Simulation summary

PET-OMat-S (machine-learned potential) gives orthorhombic ordered Hf$_{0.5}$Ti$_{0.5}$Cr$_2$ (No. 51) (superlattice, 2/2 stacking) an E$_{form}$ of -0.1 eV/atom. DFT-PBEsol gives tetragonal CdMgSeTe (No. 99) (superlattice, 4/4 stacking) an E$_{form}$ of -0.7 eV/atom. In the lab, MnTe (hexagonal, P63/mmc) shows a formation enthalpy of -109.2 kJ/mol (298 K). RPA@PBEsol gives cubic MnTe (No. 225) (remark: not the ground state; doubtful: it includes the strain energy of another functional's geometry) an E$_{form}$ of -0.3 eV/atom. optPBE-vdW predicts that MoWBC2 (Imm2) (1 + 1 superlattice) has an E$_{form}$ of 0.3 eV/atom. SCAN+rVV10 predicts that Mo2Ni3Pt3 (R-3m) (1 + 1 superlattice) (remark: doubtful: it includes the strain energy of another functional's geometry) has an E$_{form}$ of -0.1 eV/atom. DFT-PBEsol predicts that tetragonal FMgPSr (No. 129) has an E$_{form}$ of -2.1 eV/atom. DFT-PBEsol predicts that TaRuCoPt (Pmmm) has an E$_{form}$ of -0.4 eV/atom. DFT-PBEsol predicts that tetragonal GaHfSn$_2$ (No. 139) has an E$_{form}$ of -0.2 eV/atom.